According to PBEsol+DMFT, the (001) facet of cubic Co4CuSe8 (No. 216) (4.9 Å film) has a largest lasting moment of a d shell in the paramagnet of 0.322 μB, a largest instantaneous moment of a d shell of 1.494 μB and a mass enhancement of the quasiparticles of 1.394.
At the PBEsol+DMFT level, Ru substituting for Co in Ti2CoAl3 (P63/mmc) (25% Ru) shows a largest lasting moment of a d shell in the paramagnet of 0.417 μB and a largest instantaneous moment of a d shell of 1.669 μB.
According to PBEsol+DMFT, rhombohedral PtNi2Cu4 (No. 160) has a largest lasting moment of a d shell in the paramagnet of 0.315 μB and a largest instantaneous moment of a d shell of 1.030 μB.
At the PBEsol+DMFT level, a neutral In vacancy in InCoTiSe3 (P21/m) (36-atom cell) shows a largest lasting moment of a d shell in the paramagnet of 0.981 μB and a largest instantaneous moment of a d shell of 1.638 μB.
According to PBEsol+DMFT, tetragonal YCo9Si2 (No. 141) has a largest lasting moment of a d shell in the paramagnet of 0.464 μB and a largest instantaneous moment of a d shell of 1.477 μB.
At the PBEsol+DMFT level, a two-dimensional (2D) nanosheet of hexagonal vanadium diselenide (No. 194) (1 layer) shows a largest lasting moment of a d shell in the paramagnet of 0.628 μB, a largest instantaneous moment of a d shell of 1.925 μB and a mass enhancement of the quasiparticles of 1.646.
According to PBEsol+DMFT, the (100) facet of monoclinic PdAgF4 (No. 12) (3.6 Å film) has a largest lasting moment of a d shell in the paramagnet of 1.589 μB and a largest instantaneous moment of a d shell of 1.718 μB.
At the PBEsol+DMFT level, the (0001) surface of VAu3 (P63/mmc) (6.9 Å film) (remark: not the ground state) shows a largest lasting moment of a d shell in the paramagnet of 3.352 μB and a largest instantaneous moment of a d shell of 3.495 μB.